DFT results

At the r²SCAN+rVV10 level, a single Bi adatom on the Al(100) surface (remark: this method missed its lab check on barriers) shows a lowest hopping diffusion barrier of 0.671 eV.